Calculated properties

Compound, Symmetry, Case, Functional, Remark, Result
cubic CoN, #216, under uniaxial strain of -3% in the [110] direction, PBEsol+DMFT, -, largest lasting moment of a d shell in the paramagnet 0.280 μB; largest instantaneous moment of a d shell 1.640 μB; mass enhancement of the quasiparticles 1.456
trigonal Cs2PbF6, #164, under 1.5 GPa, r2SCAN meta-GGA, -, static dielectric constant 6.1
monoclinic SrScS2Cl, #12, -, GW (G0W0@r²SCAN), -, calculated smallest direct gap 4.178 eV
ScAl3N4, Pm, +3% biaxial strain in the (100) plane, GLLB-SC, -, calculated band gap 5.22 eV
tetragonal BeZnS2, #115, under uniaxial strain of +3% in the [001] direction, optB88-vdW, -, calculated band gap 3.11 eV
Ba4Se3Te, Pmmm, -, HSE06 hybrid DFT, -, calculated band gap 2.60 eV
CsKLi4AsP, Pmm2, -, PET-MAD-S 1.6+D3(BJ) (machine-learned potential), without LO-TO splitting, highest zone-center phonon 480 cm⁻¹
monoclinic Au2In2TeSe3, #5, -, B1WC, -, calculated smallest direct gap 1.517 eV
orthorhombic Li3CoO4, #65, keeping the Li3IrO4 lattice, HSE06 hybrid DFT, -, calculated band gap 0.94 eV
orthorhombic CsAg2I3, #71, -, HSE06 hybrid DFT, -, formation energy -0.89 eV per atom
orthorhombic W2Co3Al, #65, biaxially strained by -1.2% in the (001) plane, r2SCAN meta-GGA, -, "density of states within about 0.2 eV of the Fermi level 0.679 states/eV per atom; energy relative to the unstrained cell 5.573 meV/atom; mean in-plane stress, positive in tension -5.843 GPa"
trigonal ZrRuBr6, #157, keeping the ZrRuI6 lattice, r²SCAN+rVV10, -, lowest optical phonon at the zone centre (negative if imaginary) 14.93 cm⁻¹